DFT results

| crystal | space group | case | functional | remark | substitution energy [eV] |
|---|---|---|---|---|---|
| W3TaS7Te | #1 | Cl_S center (site 3 of 7), on 1 of 14 sublattice sites | optB88-vdW | doubtful: it includes the strain energy of another functional's geometry | -0.17 |
| indium orthovanadate-V | - | Br_O center (2-fold site), on 1 of 16 sublattice sites | DFT-PBEsol | - | 2.83 |
| TiRu4Al3 | I4/mmm | Mn substituting for Ru, 1 in 16 | DFT-r2SCAN | doubtful | 0.35 |
| Rh2RuYC | #65 | Ir_Rh center, on 1 of 12 sublattice sites | DFT-r2SCAN | - | 0.22 |
| BiAg4Sb | #216 | Ge_Bi center, on 1 of 4 sublattice sites | DFT-PBEsol | - | 0.44 |
| β′-Mg9Si5 | - | Zn_Mg center (4-fold site), on 1 of 18 sublattice sites | DFT-r2SCAN | - | 0.31 |
| Cu2Ba3Rb2Sb2S10 | #2 | Cl_S center (next to 1 Sb), on 1 of 20 sublattice sites | r2SCAN+D4 | doubtful: it includes the strain energy of another functional's geometry | -0.77 |
| Hf5N4 | #166 | O_N center (site 2 of 2), on 1 of 16 sublattice sites | DFT-HSE06 | - | -0.83 |
| 2H-CuScO2 | #194 | Nb_Sc center, on 1 of 8 sublattice sites | DFT-PBEsol | - | 4.39 |
| wolframite indium orthoniobate | - | Pb_Nb center, on 1 of 4 sublattice sites | mBEEF | doubtful: it includes the strain energy of another functional's geometry | 9.25 |
| Al3GaIn2Sb6 | #25 | Zn_Al center (site 1 of 2), on 1 of 6 sublattice sites | DFT-r2SCAN | - | 0.61 |
| HgCd4S3Te2 | #8 | As_Te center (next to 2 Cd and 2 Hg), on 1 of 6 sublattice sites | DFT-HSE06 | doubtful: it includes the strain energy of another functional's geometry | 1.51 |